Compound & Space group & Functional & Result \\
\hline
Tl2MnSnTe4 & I-42m & r2SCAN+rVV10 & EFG V$_{zz}$ (Tl) 2.67 ×10²¹ V/m²; EFG asymmetry parameter η at the Tl site 0.68; EFG V$_{zz}$ (Mn) -0.68 ×10²¹ V/m²; EFG asymmetry parameter η at the Mn site 0.00; Mn quadrupolar coupling constant C$_{Q}$ (absolute value) 5.39 MHz; highest-frequency Mn NQR line 1.62 MHz \\
cubic HfMg$_{2}$O$_{4}$ & Fd$\bar{3}$m, cubic & r²SCAN & C11 219 GPa; C12 127 GPa; C44 94.7 GPa \\
triclinic B$_{2}$NbO$_{6}$Sr & P$\bar{1}$, triclinic & r²SCAN & C11 215 GPa; C12 94.7 GPa; C13 76.5 GPa; C22 225 GPa; C23 87.0 GPa; C33 113 GPa \\
monoclinic B$_{2}$CaS$_{4}$ & Cc, monoclinic & r²SCAN & EFG V$_{zz}$ (Ca) 2.12 ×10²¹ V/m²; EFG asymmetry parameter η at the Ca site 0.66; Ca quadrupolar coupling constant C$_{Q}$ (absolute value) 2.09 MHz; highest-frequency Ca NQR line 0.428 MHz \\
tetragonal Al$_{4}$Ga$_{3}$PdSr$_{2}$ & P$\bar{4}$m2, tetragonal & r²SCAN & volume per atom 20.7 Å³ per atom \\
tetragonal Ac$_{2}$AlRbS$_{5}$ & I4/mcm, tetragonal & r2SCAN+rVV10 & Al quadrupolar coupling constant C$_{Q}$ (absolute value) 4.78 MHz; highest-frequency Al NQR line 1.43 MHz; EFG V$_{zz}$ (Ac) -13.5 ×10²¹ V/m²; EFG asymmetry parameter η at the Ac site 0.56 \\
orthorhombic BiFrNa$_{2}$ & Pmmn, orthorhombic & r2SCAN+rVV10 & density-of-states mass of conduction electrons 0.067 mₑ; effective density of states in the conduction band at room temperature 4.4e+17 cm⁻³; ΔE to next CB 1.03 eV; m$_{h}$* 0.80 mₑ; m$_{dh}$* 1.9 mₑ; effective density of states in the valence band at room temperature 6.6e+19 cm⁻³ \\
tetragonal Al$_{2}$BiTe$_{4}$ & P4/nnc, tetragonal & r2SCAN+rVV10 & G 17.3 GPa; Young's modulus 41.0 GPa; Poisson's coefficient ν 0.19; density ρ 5.50 g cm⁻³; B 21.0 GPa; Ranganathan–Ostoja-Starzewski anisotropy index 0.29 \\